r²SCAN+D3(BJ) gives Sb2SnTe4Se (P1) an energy of mixing ΔE_mix (reference states: Sb2SnSe5 and Sb2SnTe5, both in space group P1) of -11.02 meV/atom. r2SCAN meta-GGA gives Sb2SnTeSe4 (P1) (remark: doubtful: it includes the strain energy of another functional's geometry) an energy of mixing ΔE_mix (reference states: Sb2SnSe5 and Sb2SnTe5, both in space group P1) of 8.423 meV/atom. rev-vdW-DF2 gives Sb2SnTe3Se2 (P1) an energy of mixing ΔE_mix (reference states: Sb2SnSe5 and Sb2SnTe5, both in space group P1) of -10.71 meV/atom.